Calculated properties

crystal & symmetry & theory & result \\
\hline
monoclinic FrAlP$_2$S$_7$ & C2, #5 & r2SCAN+rVV10 shifted to the HSE06 gap & static refractive index n(0) 2.17; high-frequency dielectric constant 4.73; n(589 nm) 2.26; double refraction at long wavelengths 0.151; birefringence Δn at 589 nm 0.188; Abbe number 19 \\
trigonal Mn$_2$SnCl$_6$ & P$\bar{3}$1m, #162 & r2SCAN+U+rVV10 & normalized first moment of the occupied Cl 3p projected density of states about the VBM -2.87 eV \\
tetragonal La$_4$Bi$_4$O$_3$S$_8$F & I$\bar{4}$2m, #121 & r2SCAN+rVV10 & average partial charge on lanthanum by Bader partitioning 2.10 e; average partial charge on bismuth by Bader partitioning 1.24 e; average partial charge on oxygen by Bader partitioning -1.33 e; average partial charge on sulfur by Bader partitioning -1.07 e; average partial charge on fluorine by Bader partitioning -0.82 e \\
monoclinic Y$_2$Mn$_2$B$_2$C & C2/m, #12 & DFT (r2SCAN) & ρλ along the worst axis 33.0 ×10⁻¹⁶ Ω m²; spin polarization of the current 44 % \\
orthorhombic Ti$_6$BiSb & Amm2, #38 & DFT (r2SCAN) & maximum integrated spin magnetization within an atomic sphere 0.76 Bohr magnetons \\
monoclinic Li$_3$NpS$_4$ & P2/c, #13 & DFT (r2SCAN) & compression modulus 41 GPa \\
Ca3Rh4Ge4 & Immm & DFT (r2SCAN) & interband part of Im ε(ω) at a photon energy of 0.5 eV 49; interband part of Im ε(ω) at a photon energy of 0.75 eV 42; interband part of Im ε(ω) at a photon energy of 1 eV 30; interband part of Im ε(ω) at a photon energy of 1.25 eV 22; interband part of Im ε(ω) at a photon energy of 1.5 eV 21; interband part of Im ε(ω) at a photon energy of 2 eV 17 \\
tetragonal CaZn$_2$MnF$_8$ & I$\bar{4}$, #82 & r2SCAN+U & electron band mass 0.51 m0 \\
monoclinic MgAtBr & C2/m, #12 & r2SCAN+rVV10 shifted to the HSE06 gap & direct optical absorption onset E$_{onset}$ at 1 μm⁻¹ 3.72 eV; computed onset–gap separation (E$_{onset}$ − E$_{gap}$) 0.22 eV; direct optical absorption onset E$_{onset}$ at 10 μm⁻¹ 4.70 eV; direct optical absorption coefficient α at λ = 589 nm 0.00 per μm; ideal solar cell efficiency for a 0.5 μm thick absorber with direct absorption only 0.6 % \\
orthorhombic ScHf$_2$NiCu$_2$Al$_3$ & Amm2, #38 & DFT (r2SCAN) & mean interband ε″ (800–2500 nm) 35 \\
C12H13NO & P21 & r2SCAN+rVV10 & electron effective mass at 3° from the a axis 1.5 m0; effective electron mass in the b direction 1.9 m0; m$_e$* at 3° from the ab-plane normal 12 m0 \\
orthorhombic AgBiZnO$_4$ & Imma, #74 & DFT (r2SCAN) & 4d-projected electron count per Ag site in the occupied bands 9.8; Ag 4d-band center vs. E$_F$ (occupied states) -1.55 eV; 6s-projected electron count per Bi site in the occupied bands 1.1; Bi 6s-band center vs. E$_F$ (occupied states) -9.80 eV; 6p-projected electron count per Bi site in the occupied bands 1.1; Bi 6p-band center vs. E$_F$ (occupied states) -5.00 eV \\